Simulation summary

InAlAs2 (P-6m2)
functional: PBE+D3(BJ)
calculated E_gap: 0.00 eV